Computed values

| compound | symmetry | case | theory | result |
|---|---|---|---|---|
| HfGeSi4N8 | Pm | neutral Ge-on-Si antisite (site 2 of 4), 42-atom cell | DFT (PBE) | computed widest gap near the Fermi level 2.831 eV; computed gap between filled and empty levels 2.831 eV |
| orthorhombic IrO2 | Cmmm, #65 | neutral oxygen vacancy (site 1 of 2), (110) biaxial strain ε = +1%, 24-atom cell, O-rich limit | MACE-MPA-0 (machine-learned potential) | formation energy 3.94 eV |
| monoclinic VWTiHfO8 | Pm, #6 | - | DFT (PBEsol) | mean distance from Ti to its 5 nearest neighbours 1.896 Å; mean distance from W to its 5 nearest neighbours 1.929 Å |
| Si3N4 | - | slab model of the (0001) surface, ca. 7 Å thick, outermost nitrogen exchanged for phosphorus | PBE+D3(BJ) | computed smallest direct gap 1.775 eV |